Y4TeSe2 [No. 166], P(Se) center, 25% P by DFT-PBEsol -> DOS within ~0.4 eV of E_F 0.623 states/eV per atom
Zr2CoAl8 [No. 123], Zr(i)[0] center, 33-atom cell by DFT-r2SCAN -> DOS within ~0.4 eV of E_F 0.381 states/eV per atom
Mo3ReS6Te2 [P1] by r2SCAN+D3(BJ)-ATM+SOC -> DOS within ~0.4 eV of E_F 0.236 states/eV per atom
Al4NAs3 [No. 5], H(i)[0] center, 48-atom cell by DFT-HSE06 -> DOS within ~0.4 eV of E_F 0.124 states/eV per atom
Zr3Fe2Si3 [No. 63], Ge(Si) center (next to 2 Fe and 7 Zr), 1 in 18 by r2SCAN+SOC -> DOS within ~0.4 eV of E_F 0.761 states/eV per atom
Zr3Pd12In [No. 123] by SG4 -> DOS within ~0.4 eV of E_F 0.204 states/eV per atom
SrCuAuSn2 [P1] by optB86b-vdW -> DOS within ~0.4 eV of E_F 0.398 states/eV per atom
TaW5Mo [No. 42], vanadium substitutional on W (site 1 of 5), 5% V by DFT-r2SCAN -> DOS within ~0.4 eV of E_F 0.430 states/eV per atom
Au2Ag7 [P-31m], Pt substituting for Ag (next to 10 Ag and 2 Au), 1 in 21 by DFT-r2SCAN (remark: doubtful) -> DOS within ~0.4 eV of E_F 0.244 states/eV per atom
W3VS5Se3 [P3m1] by MVS -> DOS within ~0.4 eV of E_F 0.117 states/eV per atom, electron spin polarization in an energy window around E_F -38.19 %, largest local spin magnetic moment μ_spin 0.948 μB
TiRh3 [No. 221] by DFT (LDA) -> DOS within ~0.4 eV of E_F 0.873 states/eV per atom
YPd4P2 [C2/m] by DFT-PBEsol -> DOS within ~0.4 eV of E_F 0.405 states/eV per atom
PdIn [No. 221] by rev-vdW-DF2 -> DOS within ~0.4 eV of E_F 0.348 states/eV per atom
Ba2Mg3In4Al [P-4m2], Pb substituting for In (site 3 of 3), 1 in 16 by DFT-r2SCAN -> DOS within ~0.4 eV of E_F 0.394 states/eV per atom
TiNb7 [No. 139], Hf(Nb) center (site 1 of 3), 1 in 28 by DFT-PBEsol -> DOS within ~0.4 eV of E_F 1.491 states/eV per atom
Mg5InY8Ga2 [P4/mmm], middle pair by TM -> DOS within ~0.4 eV of E_F 0.789 states/eV per atom
TiCoNi2Al4 [No. 123] by optB88-vdW -> DOS within ~0.4 eV of E_F 0.580 states/eV per atom
HfSi2 [C2/c] by r2SCAN+SOC -> DOS within ~0.4 eV of E_F 0.242 states/eV per atom
CdSn3Te4 [P4/mmm], Sb substituting for Sn (site 1 of 2), 1 in 12 by DFT-PBEsol (remark: doubtful) -> DOS within ~0.4 eV of E_F 0.223 states/eV per atom
HfTiNi2Si2 [No. 31] by DFT-PBEsol -> DOS within ~0.4 eV of E_F 0.479 states/eV per atom
α-Ti, Ga(Ti) center, 2.08% Ga by HSEsol -> DOS within ~0.4 eV of E_F 0.659 states/eV per atom
Ti3ZnAl [C2/c], In substituting for Al, 1 in 6 by DFT-HSE06 -> DOS within ~0.4 eV of E_F 0.631 states/eV per atom
CaZnPtGe2 [No. 119], Cd(Ca) center, 1 in 5 by DFT-HSE06 -> DOS within ~0.4 eV of E_F 0.269 states/eV per atom
NiAs-type TiS by SCAN+rVV10 -> DOS within ~0.4 eV of E_F 0.598 states/eV per atom
Ag3Sn [No. 139], V(Ag)[0] center (site 1 of 2), 32-atom cell by DFT-HSE06 -> DOS within ~0.4 eV of E_F 0.226 states/eV per atom
IrCo5Ni4 [No. 156] by WC -> DOS within ~0.4 eV of E_F 1.192 states/eV per atom, electron spin polarization in an energy window around E_F -47.44 %, largest local spin magnetic moment μ_spin 1.738 μB
Ni6SiS2 [No. 107], B(i)[0] center, 36-atom cell by r2SCAN+rVV10 -> DOS within ~0.4 eV of E_F 0.555 states/eV per atom
CePd2Al2 [No. 67] by DFT-r2SCAN -> DOS within ~0.4 eV of E_F 0.901 states/eV per atom, electron spin polarization in an energy window around E_F 22.26 %, largest local spin magnetic moment μ_spin 0.921 μB
TiNbNi2Si4 [No. 99], As(Si) center (site 2 of 3), 1 in 16 by DFT-HSE06 -> DOS within ~0.4 eV of E_F 0.262 states/eV per atom, electron spin polarization in an energy window around E_F -9.63 %, total spin moment m_s of the cell 6.616 μB, largest local spin magnetic moment μ_spin 0.589 μB
Ta2NbSi2 [P4/mbm], W substituting for Nb, 1 in 6 by DFT-r2SCAN -> DOS within ~0.4 eV of E_F 0.513 states/eV per atom
CuInHfO4 [No. 26], V(Hf)[0] center, 28-atom cell by HSEsol -> DOS within ~0.4 eV of E_F 0.041 states/eV per atom
CrPt9Ga2 [No. 123], Si(Ga) center, 1 in 8 by r2SCAN+rVV10 -> DOS within ~0.4 eV of E_F 0.724 states/eV per atom, electron spin polarization in an energy window around E_F 26.40 %, total spin moment m_s of the cell 11.66 μB, largest local spin magnetic moment μ_spin 3.205 μB